First-principles data

Task: estimate the r²SCAN result for Mg3As2 in P42/nmc.
Answer: D_calc 3.10 g cm⁻³ and cohesive energy 2.92 eV atom⁻¹
Measurements on Mg3As2 (phase not stated) find a density of 3.15 g/cm³ (298 K).

Q: What does r2SCAN+D4 give for monoclinic As2Se3 in P21/c?
A: The bulk modulus K is 19 GPa.
Experiment gives As2Se3 (amorphous) a bulk modulus of 14 GPa (adiabatic).

Q: What does r2SCAN+rVV10 give for VNi3P3 in Pnma, #62?
A: The ΔEf is -0.6 eV atom⁻¹.

Q: What does r²SCAN give for the (11-1) surface of Ag2Co(SO4)F3 in P1, #1 (remark: may be polar)?
A: The surface energy per unit area is 0.4 J/m^2.